DFT results

With GGA-PBEsol, we obtain for NbPb2ScO6 [P4/mmm] (remark: doubtful) a direction-averaged hole mass mh (harmonic mean) of 0.445 m0.

With rev-vdW-DF2, we obtain for La3Tl [Pm-3m] (-1.2% biaxial strain in the (001) plane) a density of states N(E) averaged over approximately EF ± 0.2 eV of 1.291 states/eV per atom and a Fermi-surface average of vF of 2.961 10⁵ m/s.

Calculations on VZrN2 [P-3m1] ((0001) in-plane biaxial strain of -1.5%) with GGA-PBE yield a density of states N(E) averaged over approximately EF ± 0.2 eV of 0.661 states/eV per atom and a Fermi-surface average of vF of 3.313 10⁵ m/s.

Calculations on zinc-blende gallium arsenide ((001) in-plane biaxial strain of +3%) with GFN1-xTB (tight binding) yield an E_strained − E_unstrained of 10.27 meV per atom and a mean biaxial stress (tension positive) of 2.198 GPa.

With PBE+U, we obtain for KSi3VO9 [P-6c2] a total magnetic moment per atom of 0.00 μ_B/atom.

Calculations on TiGeO4 [P-4m2] (under 8 GPa pressure) with GGA-PBE yield a relative change in volume ΔV/V0 of -6.099 %.

Calculations on MgHgI4 [P-4m2] with PBE+D3(BJ) yield a direction-averaged hole mass mh (harmonic mean) of 0.803 m0.

Calculations on Mg2CdZnO4 [P4mm] with r²SCAN yield an effective mass of electrons of 0.28 m0.

Calculations on Zr2CSi [Pmc21] with PET-OMAD-S (machine-learned potential) yield a heat of formation of -0.58 eV per atom.

With LDA, we obtain for In2Mn3Re3C2 [P4mm] (remark: not the ground state) a total magnetic moment per atom of 0.51 μ_B/atom.

With PET-MAD-S 1.6 (machine-learned potential), we obtain for VTaS5 [I4mm] a V/N of 31.6 Å^3/atom.

With SevenNet-l3i5 (machine-learned potential), we obtain for PZT 50/50 [Pmm2] (relaxed from a Pmm2 structure) a V/N of 14.5 Å^3/atom.

With MACE-MPA-0 (machine-learned potential), we obtain for Ta2Ti2Si3Ge [Pmm2] ((001) in-plane biaxial strain of +3.6%) a V/N of 16.3 Å^3/atom.

With GGA-PBE, we obtain for ZrHfGe2O8 [I-4] (remark: doubtful) a direction-averaged hole mass mh (harmonic mean) of 1.482 m0.

With PBE+D3(BJ), we obtain for normal spinel magnesium orthostannate (remark: doubtful: it includes the strain energy of another functional's geometry) a relative energy vs. the Imma polymorph of 18.97 meV per atom.

Calculations on NbTiZr2C2Si2 [Pmm2] ((010) in-plane biaxial strain of +0.8%) with r²SCAN yield an a-axis lattice constant of 3.153 Å, a cell length b of 5.952 Å, a c lattice constant of 6.652 Å, a theoretical density of 5.366 g cm⁻³, a mean nearest-neighbour (NN) spacing of 2.298 Å and a minimum first-shell distance around C of 2.151 Å.